{"formula": "Au4Ba3", "case": "(010)-oriented slab, roughly 12 Å in thickness, outermost Au sites occupied by Ag", "xc": "GGA-PBEsol", "E_vac − EF [eV]": 2.8}
{"formula": "IrB3(11-20) surface", "sg": "P63/mmc, hexagonal", "case": "film 5.8 angstroms in thickness", "xc": "HSE", "calculated bandgap energy [eV]": 0.0}
{"formula": "AlGaIn4N6", "sg": "P3, trigonal", "case": "neutral V_In defect (site 1 of 2), supercell size: 36 atoms", "xc": "DD-PBE0", "calculated maximum gap around the Fermi energy [eV]": 0.723, "calculated HOMO-LUMO energy gap ΔEHL [eV]": 0.723, "net spin magnetic moment per cell [μ_B]": 3, "highest spin moment of any atom [μ_B]": 0.651}
{"formula": "Nb2BaO6", "sg": "Pbam, orthorhombic", "xc": "r²SCAN", "ΔHf [eV/atom]": -3.1}